the reaction HCOOH* → HCO* + OH* on Mo(110) precovered with 7.1 F per nm², 1.12 nm² cell by harmonic transition-state theory on rev-vdW-DF2 (remark: this method missed its lab check on clean surfaces' barriers; the barrier may be too high, as the path starts above the reactants' lowest state; the layer rearranges into a higher form than its reference, and a lower one may exist; any barrier to entering the layer is left out) => log₁₀ of the reaction probability per gas-surface collision at 300 °C, without blocking by the layer 0.0
reaction Ru(CH2CHCHCH2)(PhEt)* → Ru(CH2CHCHCH)(PhEt)* + H* on Ru(0001) precovered with 3.8 NH per nm², 1.59 nm² cell, PhEt: ethylbenzene by harmonic transition-state theory on RPBE//rev-vdW-DF2 (remark: may be too fast, as any rise to the separated fragments isn't counted) => log₁₀ of the reaction probability per gas-surface collision at 300 °C, without blocking by the layer -19.0